First-principles data

PBEsol ΔSCF on HSE06 geometries predicts that a Si atom (bonded to 1 O at 1.64 Å and 3 Si at 2.33 to 2.35 Å; 2.9 Å from the defect's centre; 2.4 Å into the Si from the interface) at a regular Si-Si bond with added F (charge -1; 0.4 Å into the Si from the interface) in a stack of SiO2 on Si(001) (model 3) (remark: atoms' shifts narrowly missed their lab check; one small model of the interface; the passivant doesn't stay bonded at the defect; the named bond stays whole, and another breaks; the frozen core made Si's shifts 12% too large in test molecules) has a Si 2p XPS chemical shift from the mean binding energy inside the defect-free silicon of 0.19 eV, an initial-state (IS) core-level shift ΔE_IS of Si 2p, with the mean binding energy inside the defect-free silicon taken as zero of -0.17 eV and a final-state contribution to the Si 2p core-level shift relative to the mean line inside defect-free Si of 0.36 eV.